First-principles data

compound, symmetry, case, functional, remark, energy relative to the I-4m2 order [meV/atom]
CaFeIrGe2, "F222, No. 22", atomic ordering with F222 symmetry, HSE06, doubtful: it includes the strain energy of another functional's geometry, -7.199
SrMnNiGe2, "F222, No. 22", atomic ordering with F222 symmetry, HSE06, doubtful: it includes the strain energy of another functional's geometry, -16.94
ordered In0.2Ga0.4Al0.4P, "C222, No. 21", -, TM, doubtful: it includes the strain energy of another functional's geometry, -4.469
RuNi2Pt2Pd, "P4/mmm, No. 123", -, PET-OMat-S (machine-learned potential), -, 13.03
BaFeCoP2, "C2, No. 5", -, BEEF-vdW, doubtful: it includes the strain energy of another functional's geometry, 3.318
ordered Mg0.2Cd0.4Hg0.4Se, "Imm2, No. 44", -, PBEsol, doubtful: it relaxed to a cell whose proportions differ from the given one's by over 8%, 0.897